First-principles data

Q: What does DFT-r2SCAN give for CoVWN₄ in I4̄, no. 82?
A: The largest atomic moment is 2.08 μB, the magnetisation is 0.26 T, the size of the spin polarisation at Fermi level is 97 % and the lead of parallel spins over the best other order is 25 meV per magnetic atom.

Task: estimate the DFT-r2SCAN result for NaSr₄Ru₃O₁₂ in P2₁/c, no. 14.
Answer: bulk modulus 136 GPa

Q: What does a learned potential, on a structure that the potential relaxed and DFT didn't give for Zr₂CN₄ in Immm, no. 71?
A: The volume by a learned potential, on a structure that it relaxed and DFT didn't is 14.94 Å³ per atom, the formation energy by a learned potential, on a structure that it relaxed and DFT didn't is -1.107 eV per atom and the energy above rivals by a learned potential, on a structure that it relaxed and DFT didn't is 31 meV per atom.

Q: What does r2SCAN+U give for CuCoB₂O₅ in P4₂/mcm, no. 132?
A: The net moment is 0.22 μB per atom.

Q: What does r2SCAN+rVV10 give for NiBSb₂ in P4̄m2, no. 115?
A: The energy of formation is -0.07 eV per atom.

Task: estimate the r2SCAN+U+rVV10 result for CoSnWO₆ in P1̄, no. 2.
Answer: largest atomic moment 2.61 μB, magnetisation 0.00 T and lead of parallel spins over the best other order -5 meV per magnetic atom

Q: What does HSE06+D3 give for Sc₂VTe₅ in C2/m, no. 12?
A: The net moment is 0.00 μB per atom.

Q: What does DFT-r2SCAN give for Mn₂Ni₃Si₃ in Im3̄m, no. 229?
A: The volume is 11.8 Å³ per atom.